Calculated properties

crystal  space group  system  theory  remark  result
orthorhombic TaWN2  Pmm2  (001) biaxial strain, ε = +1.5%  LAK  -  density of states within about 0.4 eV of the Fermi energy 0.389 states/eV per atom
monoclinic WS2  P21/c  -  DFT (PBEsol)  -  density of states within about 0.4 eV of the Fermi energy 0.258 states/eV per atom
TaWMo2Te8  P3m1  -  rev-vdW-DF2  -  density of states within about 0.4 eV of the Fermi energy 0.272 states/eV per atom
hexagonal Ta3VC2  P63/mmc  -  revTPSS  -  density of states within about 0.4 eV of the Fermi energy 0.584 states/eV per atom; spin polarization around the Fermi energy 0.07 %; highest spin moment of any atom 1.387 Bohr magnetons
monoclinic TaVSe5  C2/m  -  DFT (PBEsol)  -  density of states within about 0.4 eV of the Fermi energy 0.592 states/eV per atom; spin polarization around the Fermi energy 10.55 %; highest spin moment of any atom 0.474 Bohr magnetons
tetragonal SrBiNO2  I4/mcm  -  DFT (r2SCAN)  doubtful  density of states within about 0.4 eV of the Fermi energy 0.302 states/eV per atom
trigonal Hf2VN3  P-3m1  (11-20) biaxial strain, ε = -1.2%  LAK  -  density of states within about 0.4 eV of the Fermi energy 0.404 states/eV per atom
hexagonal ZrMo2N3  P6322  -  RPBE  -  density of states within about 0.4 eV of the Fermi energy 0.405 states/eV per atom